Simulation summary

We ran r²SCAN on the Ba5SnS6(010) surface [C2/m, #12] (13.3 Å thick) and found that its specific surface energy is 0.60 J/m2.
When Zn substituting for Li in LiSrBi [P4/nmm] (1 in 8) is calculated with r2SCAN+SOC, the substitutional energy is 1.52 eV.